Formula; Symmetry; System; Functional; Remark; Result
HfZrO4; Pc; C on O's site, polar orthorhombic phase, Hf and Zr in alternate (001) planes, charge +1, spin 1/2, on the O site with 2 Hf and 2 Zr at a mean 2.19 Å, about C1 symmetry, nucleus: Hf with 6 O at 2.06 to 2.25 Å and 1 C at 2.36 Å, 2.36 Å from the atom with the most spin; DD-PBE0 on HSE06 geometries; "this charge is never the stable one; the isotropic part lacks core polarization"; "isotropic hyperfine coupling constant of ¹⁷⁷Hf 75.8 MHz; ¹⁷⁷Hf dipolar HFC A_dip (A∥ = A_iso + 2A_dip) 7.66 MHz"
amorphous SiO2 with a methylated surface, used as a model of SiOCH, having 2.8 Si-CH3 and 1.4 OH per square nanometer; -; reaction O-H* + HfCp2Cl2 → O-Hf(C5H5)2Cl* + HCl (HfCp2Cl2 = dichlorobis(cyclopentadienyl)hafnium), 1.45 nm² supercell; optB88-vdW//r2SCAN+rVV10; "not checked against measurements; one patch of a glass that a learned potential made; the slab may have a lower form"; "reaction energy from the separated reactants to the adsorbed products -0.81 eV; E(separated products) − E(separated reactants) -0.31 eV; reaction energy including product desorption, relative to the separated reactants, with the surface annealed -0.49 eV; E_des of the gaseous product 0.50 eV"
bare TiN(100) surface; -; "reaction [CH3O]* + Hf(NMe2)4 → NMe2* + [CH3O]Hf(NMe2)3 (Hf(NMe2)4 = tetrakis(dimethylamido)hafnium) at a full inhibitor layer of trimethoxy(propyl)silane (bound by Si(nPr)(OMe)3 → SiC5H13O2* + CH3O*; 1.7 per nm²), 1.78 nm² supercell"; rev-vdW-DF2//r2SCAN+rVV10; "not checked against measurements; an unconfirmed saddle; its electronic state is in doubt"; barrier height measured from the adsorbed state 1.23 eV
α-aluminium trifluoride; -; N incorporated on the F sublattice, dopant-favourable growth limit, (Δμ_N, Δμ_F) = (-1.03, -4.43) eV with respect to the elements; r2SCAN with HSE06 band edges; not checked against measurements; "formation energy at the VBM for charge state +1 1.59 eV; formation energy at the VBM for charge state 0 4.31 eV; formation energy at the VBM for charge state -1 11.34 eV; midgap formation energy 4.31 eV"